Simulation summary

RhPtGe2 (space group Pmn21), Ag incorporated on the Rh sublattice, 1 in 8 by LDA => electronic DOS in a window of about ±0.4 eV centered on the Fermi energy 0.285 states/eV per atom
ScTlGeBr6 (space group P312), Pb incorporated on the Tl sublattice, 1 in 6 by r2SCAN => a-axis length 7.113 Å, unit-cell edge length c 6.982 Å, doped-site bond distance d_avg, averaged over the 6 nearest neighbours 3.107 Å, per-atom volume change ΔV/V0 -1.696 %
full-Heusler MnCo2Al, Cu incorporated on the Co sublattice, 12.5% Cu by PBEsol => electronic DOS in a window of about ±0.4 eV centered on the Fermi energy 0.585 states/eV per atom, electron spin polarization in an energy window around EF 50.44 %, net magnetic moment of the simulation cell (spin only) 16.69 μ_B, maximum spin magnetic moment on a single atom 2.711 μ_B
Mo3IrPtAl3 (space group P3) by HSE06 => electronic DOS in a window of about ±0.4 eV centered on the Fermi energy 0.526 states/eV per atom
Cs2NaTiBr6, (110)-oriented slab, about 8 Å thick by r2SCAN => maximum spin magnetic moment on a single atom 0.899 μ_B
Sr2FeAlO6 (space group P4/mmm), Si incorporated on the Al sublattice, 1 in 4 by r2SCAN => ΔE_sub -0.73 eV
WVS3Te (space group P3m1), As substituting for S (site 5 of 6), 1 in 18 by PBEsol+DMFT => largest long-lived d-shell local moment in the paramagnetic state 0.671 μ_B, largest instantaneous d-electron local moment 1.924 μ_B
Fe2CoNi (space group R3m), (11-20)-oriented surface, 6.2 Å film by HISS => net spin moment 2.28 μB/atom